Calculated properties

Cu₂Sn₃, (0001) thin film, about 8 Å thick, with Ni for the outermost Cu by r2SCAN -> work function Φ 4.0 eV